DFT results

Compound  Space group  Method  Result
Ga3Cu4Mg2  Cmce  DFT (r2SCAN)  interband part of Im ε(ω) at a photon energy of 3 eV 12; interband part of Im ε(ω) at a photon energy of 5 eV 4.8
Ba2InSbTe5  Cmc21  r2SCAN+rVV10  elastic constant C44 14.8 GPa; elastic constant C55 29.1 GPa; elastic constant C66 18.4 GPa
YPTeSe3  P-1  r2SCAN+rVV10  mean atoms-in-molecules (AIM) basin volume for Y 15.9 Å³; mean atoms-in-molecules (AIM) basin volume for P 15.6 Å³; mean atoms-in-molecules (AIM) basin volume for Te 38.3 Å³; mean atoms-in-molecules (AIM) basin volume for Se 31.9 Å³
Al3CoSc6  P21/m  DFT (r2SCAN)  volume magnetization μ0M 0.002 T; degree of spin polarisation at the Fermi energy 5 %
Ba2CuAsO  P21/m  r2SCAN+rVV10  valence-band separation Ev1 − Ev2 0.11 eV
Ti4AgGaC2  P63/mmc  DFT (r2SCAN)  lightness in the CIE L*a*b* color space 73; a* coordinate in CIELAB color space -3; CIELAB b* 0.00; CIELAB chroma C* 3
HfZrBi4  I422  r2SCAN+rVV10  first-neighbor distance r(Bi–Bi) 3.05 angstrom; dNN(Hf–Zr) 3.11 angstrom
Pt2B  P63/mmc  DFT (r2SCAN)  dNN(Pt–B) 2.18 angstrom